First-principles data

optB86b-vdW run on Mo2SeTe3, sheet, +1.5% biaxial strain in its plane (remark: doubtful) finished: electron work function = 4.66 eV
DFT (r2SCAN) run on Ga2SeS, free-standing 2D crystal, +1% biaxial strain in its plane finished: electron band mass = 0.46 mₑ